Simulation summary

At the B2GP-PLYP-D3(BJ)//ωB97X-D3(BJ) level, gaseous NiHF (name: fluorohydridonickel) (remark: not checked against measurements; spin-contaminated) shows a vertical electron affinity (VEA) of 1.70 eV and an electron affinity (adiabatic) of 2.17 eV. At the CCSD(T)//ωB97X-D3(BJ) level, gaseous Co(allyl)(CO) (name: (allyl)(carbonyl)cobalt) (remark: not checked against measurements; spin-contaminated) shows a vertical electron affinity (VEA) of 0.65 eV and an electron affinity (adiabatic) of 1.28 eV. According to PBE0-D3(BJ)//ωB97X-D3(BJ), gaseous GeBrI3 (name: bromotriiodogermane) (remark: not checked against measurements; probably a little low, as the bonds to iodine come out too short) has a vertical electron affinity (VEA) of 1.78 eV and a vertical detachment energy of the anion of 3.08 eV. At the r²SCAN-D4//ωB97X-D3(BJ) level, gaseous ScI (name: scandium monoiodide) (remark: not checked against measurements; a ground state's spin is unsure; probably a little low, as the bonds to iodine come out too short) shows a vertical electron affinity (VEA) of 1.02 eV. At the ωB97M-V//ωB97X-D3(BJ) level, gaseous RhOCl (name: chlorooxorhodium) (remark: not checked against measurements) shows a vertical electron affinity (VEA) of 2.45 eV, an electron affinity (adiabatic) of 3.04 eV and a vertical detachment energy of the anion of 3.21 eV. At the ωB97M-V//ωB97X-D3(BJ) level, gaseous C6F5 (name: pentafluorophenyl radical) (remark: not checked against measurements) shows a vertical electron affinity (VEA) of 2.84 eV and a vertical detachment energy of the anion of 3.56 eV. At the ωB97M-V//ωB97X-D3(BJ) level, gaseous GeOI (name: iodooxogermanium) (remark: not checked against measurements; probably a little low, as the bonds to iodine come out too short) shows a vertical electron affinity (VEA) of 3.08 eV and a vertical detachment energy of the anion of 3.70 eV. At the CCSD(T)//ωB97X-D3(BJ) level, gaseous ZrOI (name: iodooxozirconium) (remark: not checked against measurements; probably a little low, as the bonds to iodine come out too short) shows a vertical electron affinity (VEA) of 1.65 eV and a vertical detachment energy of the anion of 1.76 eV.